According to r2SCAN meta-GGA, diffusion of the pair of substitutional B and a vacancy on Si sites along the (103)[010] symmetric tilt grain boundary in C11b MoSi2 (remark: not checked against measurements) has an E_seg relative to the same defect in bulk MoSi2 (negative = bound) of -2.27 eV.